First-principles data

elementary step TiHF3(ads) + H(ads) → TiF3(ads) + H2(ads) on the Al-terminated (110) surface of Al3Ti by r²SCAN+rVV10//rev-vdW-DF2 (remark: this method puts whole depositions too far uphill; may include the slab's own magnetism) -> surface reaction energy ΔE, each adsorbate in its own cell 0.75 eV